First-principles data

crystal  case  method  remark  0 K thermochemical threshold energy [eV]
Cl⁻ + ScCl2(AsH3)⁺ ion-pair channel of gas-phase ScCl3(AsH3) under electron impact  -  B2GP-PLYP-D3(BJ)//ωB97X-D3(BJ)  not checked against measurements  8.08
gas-phase dissociative electron attachment e⁻ + AlMe3(PH3) → AlMe2(PH3)⁻ + CH3  -  PBE0-D3(BJ)//ωB97X-D3(BJ)  not checked against measurements  2.82
electron-impact cracking of MnCl(CO)5 gas to MnCl(CO)4⁺ + CO + 2e⁻  -  r²SCAN-D4//ωB97X-D3(BJ)  not checked against measurements  10.39
gas-phase reaction e + Pb(OH)4 → OH⁺ + Pb(OH)3 + 2e  -  PBE0-D3(BJ)//ωB97X-D3(BJ)  not checked against measurements  15.27
process ZnHBr(g) + e⁻ → ZnBr(g) + H⁺(g) + 2e⁻  -  CCSD(T)//ωB97X-D3(BJ)  not checked against measurements  16.97
F-atom loss on electron ionization of gaseous FeF2(CO)4 (products: FeF(CO)4⁺ + F + 2 e⁻)  -  r²SCAN-D4//ωB97X-D3(BJ)  not checked against measurements; a ground state's spin is unsure  12.30
gas-phase dissociative ionization e⁻ + BMe2(OtBu) → BMe(OtBu) + CH3⁺ + 2 e⁻  -  PBE0-D3(BJ)//ωB97X-D3(BJ)  not checked against measurements  14.09
the gas-phase ion-pair formation e⁻ + HfClBr2 → HfClBr⁺ + Br⁻ + e⁻  -  ωB97M-V//ωB97X-D3(BJ)  not checked against measurements  8.66
Cl-atom loss on electron ionization of gaseous B(SiCl3)Cl2 (products: B(SiCl3)Cl⁺ + Cl + 2 e⁻)  -  CCSD(T)//ωB97X-D3(BJ)  not checked against measurements  12.27
I⁻ + ZrO⁺ ion-pair channel of gas-phase ZrOI under electron impact  -  B2GP-PLYP-D3(BJ)//ωB97X-D3(BJ)  not checked against measurements  7.36
gas-phase dissociative ionization e⁻ + MoCl2(NMe2) → MoCl(NMe2)⁺ + Cl + 2 e⁻  -  B2GP-PLYP-D3(BJ)//ωB97X-D3(BJ)  not checked against measurements  11.23
gas-phase dissociative electron attachment e⁻ + SiCl2(NMe3) → SiCl(NMe3) + Cl⁻  -  CCSD(T)//ωB97X-D3(BJ)  not checked against measurements  0.90
gas-phase dissociative electron attachment e⁻ + EtCOOH → C2H5⁻ + HOCO  parent molecule: propionic acid  ωB97M-V//ωB97X-D3(BJ)  not checked against measurements  4.29
process AsOF(g) + e⁻ → AsO(g) + F⁺(g) + 2e⁻  -  CCSD(T)//ωB97X-D3(BJ)  not checked against measurements  22.17
process HfBr2(g) + e⁻ → HfBr(g) + Br⁺(g) + 2e⁻  -  B2GP-PLYP-D3(BJ)//ωB97X-D3(BJ)  not checked against measurements; includes a large, rough spin-orbit shift; spin-contaminated  16.31
gas-phase ion-pair formation e⁻ + InMe(OMe)2 → In(OMe)2⁻ + CH3⁺ + e⁻  -  r²SCAN-D4//ωB97X-D3(BJ)  not checked against measurements  9.99
gas-phase ion-pair formation e⁻ + SnMe3I → SnMe3⁺ + I⁻ + e⁻  -  B2GP-PLYP-D3(BJ)//ωB97X-D3(BJ)  not checked against measurements  6.49
F-atom loss on electron ionization of gaseous FCN (products: CN⁺ + F + 2 e⁻)  parent molecule: cyanogen fluoride  r²SCAN-D4//ωB97X-D3(BJ)  -  19.20
Cl-atom loss on electron ionization of gaseous RhCl2Br (products: RhClBr⁺ + Cl + 2 e⁻)  -  CCSD(T)//ωB97X-D3(BJ)  not checked against measurements; a ground state's spin is unsure  11.97
gas-phase dissociative electron attachment e⁻ + HfF4(SMe2) → HfF4⁻ + Me2S  -  B2GP-PLYP-D3(BJ)//ωB97X-D3(BJ)  not checked against measurements  0.45
process CHFCl2(g) + e⁻ → CFCl2(g) + H⁺(g) + 2e⁻  -  ωB97M-V//ωB97X-D3(BJ)  -  17.58
gas-phase dissociative electron attachment e⁻ + AgCp → Ag⁻ + Cp  -  PBE0-D3(BJ)//ωB97X-D3(BJ)  not checked against measurements  0.31
gas-phase ion-pair formation e⁻ + IrCp(SMe2) → IrCp⁻ + Me2S⁺ + e⁻  -  r²SCAN-D4//ωB97X-D3(BJ)  not checked against measurements; a ground state's spin is unsure  9.45
the gas-phase dissociative electron attachment e⁻ + HfOI2 → HfI2 + O⁻  -  B2GP-PLYP-D3(BJ)//ωB97X-D3(BJ)  not checked against measurements  6.19
the gas-phase dissociative ionization e⁻ + SnFCl3 → SnFCl2 + Cl⁺ + 2 e⁻  -  r²SCAN-D4//ωB97X-D3(BJ)  not checked against measurements  16.51
gas-phase negative ion formation via e⁻ + RhF(CO)3 → Rh(CO)3 + F⁻  -  ωB97M-V//ωB97X-D3(BJ)  not checked against measurements  0.99
the gas-phase dissociative ionization e⁻ + GaMe2(OPh) → GaMe(OPh) + CH3⁺ + 2 e⁻  -  B2GP-PLYP-D3(BJ)//ωB97X-D3(BJ)  not checked against measurements  12.95
the gas-phase dissociative electron attachment e⁻ + GeH2(OH) → GeH2⁻ + OH  -  CCSD(T)//ωB97X-D3(BJ)  not checked against measurements  2.09
the gas-phase dissociative ionization e⁻ + GaH2(OtBu) → GaH2⁺ + OtBu + 2 e⁻  -  PBE0-D3(BJ)//ωB97X-D3(BJ)  not checked against measurements  10.92
gas-phase dissociative ionization e⁻ + Mo(NtBu) → Mo⁺ + NtBu + 2 e⁻  -  CCSD(T)//ωB97X-D3(BJ)  not checked against measurements; a large triples correction; a ground state's spin is unsure; spin-contaminated  10.84
F-atom loss on electron ionization of gaseous OsF5 (products: OsF4⁺ + F + 2 e⁻)  -  B2GP-PLYP-D3(BJ)//ωB97X-D3(BJ)  not checked against measurements; a ground state's spin is unsure  14.27
the gas-phase dissociative electron attachment e⁻ + Ta(NEt)I3 → TaI3 + NEt⁻  -  r²SCAN-D4//ωB97X-D3(BJ)  not checked against measurements; a ground state's spin is unsure  5.88